When a (1 1 0) slab of Ga2MgN4Sn [I-42m, tetragonal] is calculated with r2SCAN meta-GGA, the γ_surf is 1.87 J/m². When BaC9O6Zr12 [Cmcm, orthorhombic] is calculated with r2SCAN meta-GGA, the rigidity modulus is 77 GPa and the E is 196 GPa.